Simulation summary

Sn₄Au₃CuLa₂ (P4̄m2), +1.6% equibiaxial strain in (110), other strain components zero
functional: DFT-PBEsol
average DOS within approximately ±0.2 eV of the Fermi level: 0.402 states/eV per atom
strain energy: 6.854 meV/atom
average in-plane stress (σ_xx + σ_yy)/2 (tensile > 0): 2.986 GPa

VCr₂CdO₆ (R3), uniaxial strain ε = +3% along [112̄0]
functional: DFT-PBEsol
mean atomic volume: 10.3 Å³ per atom

NiCo (R3̄m)
functional: WC
average DOS within approximately ±0.2 eV of the Fermi level: 1.072 states/eV per atom
average electron speed at the Fermi level: 3.486 10⁵ m/s
degree of spin polarisation around E_F: -70.14 %
maximum local spin moment: 1.657 μ_B
experiment: NiCo (Fm-3m): ordered moment = 1.8 μB (for Co, neutron diffraction)

SiH4 (C2/c)
functional: HSE06+D3
computed VBM–CBM gap: 7.56 eV

C₄Cl₆Ge₂O₄Ru (P2₁/c), at p = 1 GPa
functional: r2SCAN+rVV10
remark: doubtful
hole effective mass (harmonic mean over directions): 3.490 m_0

SnPb7Se4Te4 (Pm)
functional: r2SCAN+rVV10
remark: doubtful
CBM effective mass: 0.14 m_0

half-Heusler NiTiGe
functional: HSEsol
lowest optical-branch frequency at the BZ center (negative for an imaginary mode): 256.9 cm-1

Fe2Pd4SeS3 (Cm)
functional: DFT (r2SCAN)
average DOS within approximately ±0.2 eV of the Fermi level: 0.505 states/eV per atom

Mo₄Ti₅ (P3̄m1), +2.4% equibiaxial strain in (101̄0), other strain components zero
functional: DFT-PBEsol
average DOS within approximately ±0.2 eV of the Fermi level: 1.254 states/eV per atom
strain energy: 19.59 meV/atom
average in-plane stress (σ_xx + σ_yy)/2 (tensile > 0): 7.971 GPa

DyPd2Pb (Fm-3m)
functional: DFT (r2SCAN)
mean atomic volume: 20.1 Å³ per atom

infinite-layer NiYO₂
functional: LDA (VWN)
average DOS within approximately ±0.2 eV of the Fermi level: 0.316 states/eV per atom
average electron speed at the Fermi level: 5.043 10⁵ m/s

Mo₂CuZnO₈ (P1̄), at p = 8 GPa
functional: hybrid DFT (HSE06)
computed VBM–CBM gap: 2.72 eV

Al3PAs2 (Immm)
functional: r2SCAN+D4
mean atomic volume: 17.2 Å³ per atom

PdRu₃Mn₈ (P4/mmm)
functional: DFT-PBEsol
remark: doubtful
net spin moment: 0.96 μB/atom

As₄SSe₅ (C2/m)
functional: DFT (LDA)
average DOS within approximately ±0.2 eV of the Fermi level: 0.164 states/eV per atom

Sn₅S₂Te₃ (R3̄m)
functional: DFT (r2SCAN)
enthalpy of formation: -0.30 eV atom⁻¹

Al₅InB₂N₈ (P3m1)
functional: DFT (r2SCAN)
enthalpy of formation: -1.07 eV atom⁻¹

PtInSi (P4/nmm), +0.75% uniaxial strain along [110]
functional: DFT-PBEsol
average DOS within approximately ±0.2 eV of the Fermi level: 0.328 states/eV per atom
strain energy: 0.320 meV/atom
tension-positive uniaxial stress: 0.611 GPa

C₇H₈N₄Te (P2₁)
functional: r2SCAN+D3(BJ)
mean atomic volume: 11.0 Å³ per atom

C₁₄H₁₆N₂S₆ (P1̄), at p = 4 GPa
functional: PET-OMat-S+D3(BJ) (machine-learned potential)
mean atomic volume: 9.1 Å³ per atom

Zn₃BeSe₄ (I4̄2m)
functional: PET-MAD-S 1.6 (machine-learned potential)
single-crystal elastic constant C44: 46.68 GPa
polycrystalline Poisson's ratio ν (Hill average): 0.268
polycrystalline P-wave velocity: 4.652 km s⁻¹
polycrystalline transverse sound velocity: 2.617 km s⁻¹
θ_D from the mean sound velocity: 313.3 K

Al₂Ga₅As₅Sb₂ (R3m), uniaxial strain ε = +3% along [0001]
functional: SG4
computed VBM–CBM gap: 0.00 eV

VMg₂O₃ (Immm)
functional: DFT-PBEsol
polycrystalline shear modulus in the Voigt-Reuss-Hill approximation: 120.4 GPa
Hill-averaged Young's modulus: 293.9 GPa
maximum local spin moment: 2.299 μ_B
polycrystalline Poisson's ratio ν (Hill average): 0.220
polycrystalline P-wave velocity: 8.762 km s⁻¹
polycrystalline transverse sound velocity: 5.247 km s⁻¹

AgPd₂Hg (Fm3̄m)
functional: OFR2
mean atomic volume: 16.4 Å³ per atom